PBEsol gives the (010) facet of HZO [P2_1/c, #14] (film 9.8 angstroms in thickness) an EA of 3.7 eV.

r2SCAN+rVV10 gives a sheet of GeSb2Se2Te2 [R3m, #160] (1L) (remark: doubtful) an ionisation energy of 5.2 eV.